DFT results

| Compound | Space group | System | lab value | Theory | Remark | Result |
|---|---|---|---|---|---|---|
| germanium(IV) selenide | I-42d | - | - | HSE06 hybrid DFT | - | volume 29 Å³/atom |
| Sr2BiScO6 | P21/c | - | - | Boltzmann equation in r2SCAN+rVV10 | - | share of the lattice thermal conductivity that is tunnelling between modes at 300 K by the Boltzmann equation in r2SCAN 10.94 %; ratio of the best direction's lattice thermal conductivity to the worst's at 300 K by the Boltzmann equation in r2SCAN 1.11; lattice thermal conductivity in its worst direction at 300 K by the Boltzmann equation in r2SCAN 3.66 W/(m K); mean width of the phonons, as a share of their frequency, at 300 K by the Boltzmann equation in r2SCAN 2.69 %; mean lattice thermal conductivity at 300 K by the Boltzmann equation in r2SCAN 3.83 W/(m K) |
| α-anhydrous magnesium sulfate(112) | - | - | - | r2SCAN meta-GGA | - | surface energy 0.5 J/m2 |
| BaGe4O9 | P321 | - | - | HSE06, with r2SCAN's spin-orbit correction | - | theoretical band gap in the photodiode 5.22 eV |
| Pb2B2O5 | P1 | - | - | HSE06 hybrid DFT | - | theoretical band gap 3.8 eV |
| kermesite (antimony oxysulfide) | - | (10-1)-oriented surface | - | r2SCAN+rVV10 | - | surface energy 0.2 J/m2 |
| K2BaCdP2 | Pmc2_1 | - | - | r2SCAN meta-GGA | - | density 3.74 g/cm³; energy above competing phases 16 meV/atom; cohesive energy 2.64 eV/atom |
| Ti3SiN2 | P6_3/mmc | - | - | r2SCAN meta-GGA | - | magnetic moment 0.0 μB/atom |
| chalcopyrite zinc tin diphosphide | I-42d | - | - | HSEsol | without LO-TO splitting | highest zone-center phonon 369 cm-1 |
| Ca2Fe7O11 | C2/m | - | - | r2SCAN+U | - | formation energy -2.0 eV/atom |
| Be2Si2Bi3P | C2 | - | - | r2SCAN+rVV10 | - | density 6.36 g/cm³; energy above competing phases 268 meV/atom; cohesive energy 3.42 eV/atom |
| MgCdSn2P4 | I-4 | - | - | HSEsol | - | formation energy -0.3 eV/atom |
| SrBiO3 | P21/c | - | - | a fit to the RPA's screening (on r2SCAN's bands) | - | inverse range of the screening 1.28 Å⁻¹ |
| Zn3BeS4 | R3m | - | - | r2SCAN meta-GGA | - | lattice thermal conductivity along a at 300 K by the Boltzmann equation in r2SCAN 19.16 W/(m K); lattice thermal conductivity along b at 300 K by the Boltzmann equation in r2SCAN 19.16 W/(m K); lattice thermal conductivity along c at 300 K by the Boltzmann equation in r2SCAN 16.74 W/(m K); free path beyond which half of the heat is carried at 300 K by the Boltzmann equation in r2SCAN 158.2 nm; mean lattice thermal conductivity with one isotope of each element at 300 K by the Boltzmann equation in r2SCAN 19.62 W/(m K); share of the heat-carrying phonons' scattering that is by four-phonon collisions at 300 K by the Boltzmann equation in r2SCAN 11.2 % |
| beta-MgMoO4 | C2/m | - | formation enthalpy = -329.9 kcal/mol (298 K) | r2SCAN meta-GGA | - | formation energy -2.5 eV/atom |
| magnesium aluminium oxide spinel | - | gap: HSE06, wavelength: 589, thickness: 500 | refractive index = 1.71 (spinel, at 589 nm, natural gem) | an independent-particle absorption spectrum (r2SCAN, shifted to HSE06's gap) | - | theoretical height of the onset of absorption above the band gap 0.01 eV; refractive index at 589 nm 1.68; birefringence at 589 nm 0.000 |
| Fe13Pt3 | Pm-3m | - | - | r2SCAN meta-GGA | - | bulk modulus 194 GPa |
| InSb3Te6 | P2_1/m | - | - | r2SCAN+rVV10 | - | shear modulus 15 GPa; Young's modulus 38 GPa |
| Tl2ZnSnTe4 | I-42m | (310) surface | - | r2SCAN+rVV10 | - | surface energy 0.4 J/m2 |
| Sr5Ga6O14 | P21/c | - | - | r2SCAN meta-GGA | - | free path beyond which half of the heat is carried at 300 K by the Boltzmann equation in r2SCAN 10.3 nm; share of the heat-carrying phonons' scattering that is by four-phonon collisions at 300 K by the Boltzmann equation in r2SCAN 13.2 %; lattice thermal conductivity in its best direction at 300 K by the Boltzmann equation in r2SCAN 1.66 W/(m K) |
| Ag2HgGeS4(001) | I-42m | - | - | r2SCAN meta-GGA | - | surface energy 0.3 J/m2 |
| TaZn2 | P6_3/mmc | - | - | Eliashberg theory (on r2SCAN's linear response, with PBEsol's spin-orbit correction) | - | Sommerfeld coefficient γ in r2SCAN, with any correction for spin-orbit coupling 2.81 mJ/(mol K²); superconducting temperature by anisotropic Eliashberg theory in r2SCAN, with any correction for spin-orbit coupling 0.0 K; electron-phonon coupling λ 0.20; superconducting temperature by isotropic Eliashberg theory in r2SCAN, with any correction for spin-orbit coupling 0.0 K; product of λ and the phonons' mean square energy in r2SCAN, with any correction for spin-orbit coupling 58 meV²; logarithmic mean energy of the phonons that couple 16.1 meV |
| SrLu2S4 | Pnma | - | - | r2SCAN+rVV10 | - | formation energy -2.4 eV/atom |
| Mn3CoSi | P2_13 | - | - | r2SCAN, with independent particles | - | film's extinction coefficient k at 365 nm 2.88; film's refractive index n at 365 nm 2.53 |